Formula & Space group & Theory & Result \\
\hline
AgAuSn2Se4 & Fmm2 & r²SCAN+rVV10 & resistivity–mean free path product along the worst axis 364 ×10⁻¹⁶ Ω m² \\
LuSeCl & Pmmn & r²SCAN+rVV10 & atomic volume 27.0 A^3/atom \\